Computed values

amorphous HfO2 with 6.7 OH per nm², Hf atom (in Cl3Hf; bonded to 3 Cl, and to 2 O of the surface) of the adsorbed product of the step O-H* + HfCl4 → O-HfCl3* + HCl, coverage 0.84 per nm² by HSE06 ΔSCF on r²SCAN+rVV10 geometries (remark: its lab check passed, but had no case like this; one small patch, and a learned potential made the glass; its calibration, in a metal, may not carry over; the product may have lower forms; less sure for a transition metal in a compound) -> binding energy Eb of the hafnium 4f7/2 level with respect to the vacuum level of the surface without adsorbates (calibrated to one measured line) 21.22 eV
NH2/NH-terminated β-Si3N4(0001) with 6.0 NH2 nm⁻² and 6.0 NH nm⁻², Hf atom (in Cl3Hf; bonded to 3 Cl, and to 4 N of the surface) of the adsorbed product of the step N-H* + HfCl4 → N-HfCl3* + HCl, adsorbed at an areal density of 0.67/nm² by r²SCAN ΔSCF on r²SCAN+rVV10 geometries (remark: its lab check passed, but had no case like this; its calibration, in a metal, may not carry over; the product may have lower forms; less sure, as electrons probably drifted into a level that the hole pulls down; less sure for a transition metal in a compound) -> binding energy Eb of the hafnium 4f7/2 level with respect to the vacuum level of the surface without adsorbates (calibrated to one measured line) 20.38 eV
α-cristobalite SiO2(101) with 4.9 Q³ silanols/nm², Hf atom (in C8H21HfN2O; bonded to O and 2 N, and to 2 O of the surface) of the adsorbed product of the step O-Hf(NEt2)3* + H2O → O-Hf(NEt2)2(OH)* + HNEt2 (earlier: Hf(NEt2)4 binds at O-H and loses NEt2 as HNEt2), adsorbed at an areal density of 0.61/nm² by PBEsol ΔSCF on r²SCAN+rVV10 geometries (remark: its lab check passed, but had no case like this; its calibration, in a metal, may not carry over; the product may have lower forms; less sure for a transition metal in a compound) -> binding energy Eb of the hafnium 4f7/2 level with respect to the vacuum level of the surface without adsorbates (calibrated to one measured line) 20.78 eV
2×1-reconstructed Si(100) slab with both atoms of every dimer singly H-terminated, Hf atom (in HfI3; bonded to 3 I, and to Si of the surface) of the adsorbed product of the step Si-H* + HfI4 → Si-HfI3* + HI, adsorbed at an areal density of 0.85/nm² by PBEsol ΔSCF on r²SCAN+rVV10 geometries (remark: its lab check passed, but had no case like this; its calibration, in a metal, may not carry over; the product may have lower forms; less sure, as electrons probably drifted into a level that the hole pulls down; less sure for a transition metal in a compound) -> binding energy Eb of the hafnium 4f7/2 level with respect to the vacuum level of the surface without adsorbates (calibrated to one measured line) 21.05 eV
hydroxylated α-Al2O3 (0001) facet with bridge-bonded OH at a surface concentration of 15.3/nm², Hf atom (in Br3Hf; bonded to 3 Br, and to 3 O of the surface) of the adsorbed product of the step O-H* + HfBr4 → O-HfBr3* + HBr, adsorbed at an areal density of 0.73/nm² by HSE06 ΔSCF on r²SCAN+rVV10 geometries (remark: its lab check passed, but had no case like this; its calibration, in a metal, may not carry over; the product may have lower forms; less sure for a transition metal in a compound) -> binding energy Eb of the hafnium 4f7/2 level with respect to the vacuum level of the surface without adsorbates (calibrated to one measured line) 21.03 eV
Si0.5Ge0.5(100)-(2×1), with one H on each dimer atom, Hf atom (in C4H12HfO4; bonded to 4 O, and to Ge of the surface) of reacted Hf(OMe)4 (inserted into a surface Ge-Si bond), coverage 0.82 per nm² by PBEsol ΔSCF on r²SCAN+rVV10 geometries (remark: its lab check passed, but had no case like this; one random arrangement of the alloy; its calibration, in a metal, may not carry over; other products may be lower; less sure for a transition metal in a compound) -> binding energy Eb of the hafnium 4f7/2 level with respect to the vacuum level of the surface without adsorbates (calibrated to one measured line) 20.51 eV